{"formula": "ZnTi2N MAX phase", "case": "biaxially strained by +1% in the (0001) plane", "xc": "BEEF-vdW", "density of states within about 0.2 eV of the Fermi level [states/eV per atom]": 0.523, "energy relative to the unstrained cell [meV/atom]": 2.249, "mean in-plane stress, positive in tension [GPa]": 3.028}
{"formula": "W3Pt", "sg": "Pm-3n", "case": "on the lattice of V3Pt", "xc": "PBEsol", "remark": "doubtful", "density of states within about 0.2 eV of the Fermi level [states/eV per atom]": 0.785}